According to PBEsol+DMFT, CaCr2B6 (Immm) has a largest long-lived d-shell local moment in the paramagnetic state of 0.238 μB, a maximum instantaneous local moment of a d shell of 1.884 μB and a quasiparticle mass enhancement factor m*/m_b of 1.204.
According to PBEsol+DMFT, the Fe_Sc defect in thortveitite-type Sc2Si2O7 (substitution level 1/8) has a largest long-lived d-shell local moment in the paramagnetic state of 4.752 μB and a maximum instantaneous local moment of a d shell of 4.775 μB.
At the PBEsol+DMFT level, the Zn_Mg defect in MgNi4Sb (F-43m) (substitution level 1/4) shows a largest long-lived d-shell local moment in the paramagnetic state of 0.142 μB and a maximum instantaneous local moment of a d shell of 0.988 μB.
According to PBEsol+DMFT, an isolated sheet of CoTeBr (Pmmn) (thickness of 2 layers) has a largest long-lived d-shell local moment in the paramagnetic state of 0.225 μB, a maximum instantaneous local moment of a d shell of 1.374 μB and a quasiparticle mass enhancement factor m*/m_b of 1.671.
At the PBEsol+DMFT level, the Al_Ge defect in Heusler MnCo2Ge (substitution level 1/8) shows a largest long-lived d-shell local moment in the paramagnetic state of 3.421 μB and a maximum instantaneous local moment of a d shell of 3.597 μB.
At the PBEsol+DMFT level, the (0 0 1) facet of K2NiF4 (I4/mmm) (6.5 Å thick film) (remark: not the ground state) shows a largest long-lived d-shell local moment in the paramagnetic state of 1.930 μB and a maximum instantaneous local moment of a d shell of 1.948 μB.
At the PBEsol+DMFT level, Ta2CrB6 (P6/mmm) shows a largest long-lived d-shell local moment in the paramagnetic state of 1.569 μB and a maximum instantaneous local moment of a d shell of 2.405 μB.
According to PBEsol+DMFT, the (0001) surface of Ru2IrO6 (P-3m1) (8.2 Å film) has a largest long-lived d-shell local moment in the paramagnetic state of 0.244 μB, a maximum instantaneous local moment of a d shell of 1.355 μB and a quasiparticle mass enhancement factor m*/m_b of 1.258.
According to PBEsol+DMFT, the Cd_Co defect in Heusler NbCo2Al (Fm-3m) (dopant: Cd, 6.25%) has a largest long-lived d-shell local moment in the paramagnetic state of 0.641 μB and a maximum instantaneous local moment of a d shell of 1.719 μB.
At the PBEsol+DMFT level, Fe2MnGeN (I4/mcm) (remark: not the ground state) shows a largest long-lived d-shell local moment in the paramagnetic state of 1.323 μB, a maximum instantaneous local moment of a d shell of 2.349 μB and a quasiparticle mass enhancement factor m*/m_b of 2.258.
According to PBEsol+DMFT, C54-TiSi2 has a largest long-lived d-shell local moment in the paramagnetic state of 0.095 μB and a maximum instantaneous local moment of a d shell of 1.638 μB.
According to PBEsol+DMFT, the (0 0 1) facet of CaCo4In6 (I-42m) (9.5 Å thick film) has a largest long-lived d-shell local moment in the paramagnetic state of 0.780 μB, a maximum instantaneous local moment of a d shell of 1.548 μB and a quasiparticle mass enhancement factor m*/m_b of 2.051.